r²SCAN+U predicts that CuMnSiO4 (#22) has a net magnetic moment μ of 0.00 μ_B/atom.
r²SCAN gives NiMoN2 (P63/mmc) a net magnetic moment μ of 0.00 μ_B/atom.
r²SCAN+U gives Cu3ZnFe8O16 (#1) a net magnetic moment μ of 0.82 μ_B/atom.
r²SCAN predicts that ThTc2O6 (#62) has a net magnetic moment μ of 0.00 μ_B/atom.
r²SCAN predicts that BaSrHf2N4 (#4) has a net magnetic moment μ of 0.00 μ_B/atom.
r²SCAN+rVV10 gives CuMgMnPtSe4 (#156) a net magnetic moment μ of 0.00 μ_B/atom.
r²SCAN+rVV10 gives CuPtS2 (P6222) a net magnetic moment μ of 0.00 μ_B/atom.
r²SCAN+rVV10 gives LaYHfSe5 (#26) a net magnetic moment μ of 0.00 μ_B/atom.
r²SCAN predicts that WFe5Si (#38) has a net magnetic moment μ of 1.55 μ_B/atom.
r²SCAN predicts that CaSiO2 (#74) has a net magnetic moment μ of 0.00 μ_B/atom.
r²SCAN gives TiNb2O3 (#123) a net magnetic moment μ of 0.00 μ_B/atom.
r²SCAN predicts that Sr3SnOSe4 (#205) has a net magnetic moment μ of 0.00 μ_B/atom.
r²SCAN predicts that ScSnF7 (Imma) has a net magnetic moment μ of 0.00 μ_B/atom.
r²SCAN predicts that Fe5Si3 (#55) (remark: the magnetic order is undecided) has a net magnetic moment μ of 0.00 μ_B/atom. In the lab, Fe5Si3 (D8_8 (Mn5Si3 type), P63/mcm) shows a saturation moment per atom of 0.606 μB (0 K).
r²SCAN+rVV10 predicts that ScIn3Se6 (#162) has a net magnetic moment μ of 0.00 μ_B/atom.
r²SCAN predicts that TlGeSe3 (#2) has a net magnetic moment μ of 0.00 μ_B/atom.
r²SCAN gives MoGa2Si (C2) a net magnetic moment μ of 0.00 μ_B/atom.
r²SCAN predicts that NaSrP (#189) has a net magnetic moment μ of 0.00 μ_B/atom.
r²SCAN gives Sc2InO2 (#139) a net magnetic moment μ of 0.00 μ_B/atom.
r²SCAN+U gives CaMn6SiO12 (#142) a net magnetic moment μ of 1.20 μ_B/atom.
r²SCAN+rVV10 gives LiBaAs (#187) a net magnetic moment μ of 0.00 μ_B/atom.
r²SCAN predicts that SrSc2O2 (#65) (remark: the magnetic order is undecided) has a net magnetic moment μ of 0.05 μ_B/atom.
r²SCAN predicts that Mg7Mn4AlH24 (P-42m) has a net magnetic moment μ of 0.00 μ_B/atom.
r²SCAN predicts that Al2Si (#164) has a net magnetic moment μ of 0.00 μ_B/atom.